DFT results

compound & space group & theory & remark & energy of mixing ΔE_mix (reference states: AgTaO3 and LiTaO3, both in space group R-3c) [meV atom⁻¹] \\
\hline
LiAgTa2O6 & R32 & PBEsol & doubtful: the cell and its end members may not have kept one structure & 17.76 \\